Simulation summary

Calculations on LaScHf2O7 in Immm (C2 order with 67% unlike pairs) with HSE06 hybrid DFT (remark: doubtful: the cells may differ in a second way, such as a distortion that only some of them made, so their differences needn't come from the stated change) yield a computed band gap of 4.99 eV.

Calculations on Ge₄SnC₃ in P3m1, no. 156 ((0001) biaxial strain, ε = +1.5%) with GFN1-xTB (tight binding) yield a density of electronic states g(E) within roughly 0.2 eV on either side of the Fermi level of 0.135 states/eV per atom, a strain-induced change in total energy of 4.537 meV atom⁻¹ and an average in-plane stress (tensile positive) of 2.987 GPa.